Simulation summary

| Crystal | Space group | Case | measured | Functional | Computed E$_{gap}$ [eV] |
|---|---|---|---|---|---|
| Ga$_{4}$AlP$_{5}$ | Cm, monoclinic | +2% (001) biaxial strain, out-of-plane dimension fixed | - | HSE06@PBE | 2.15 |
| CaMg2Sb2 | P-3m1 | -1.2% uniaxial strain along [1-100] | - | DFT-PBE | 0.77 |
| BiAgSeTe | R3m | - | - | HSE06@PBE | 0.56 |
| BN | Fmm2, orthorhombic | ε_[100] = -1.2%, uniaxial | unstrained BN (h-BN, P63/mmc): band gap 5.9 eV (approximate) | hybrid DFT (HSE06) | 4.61 |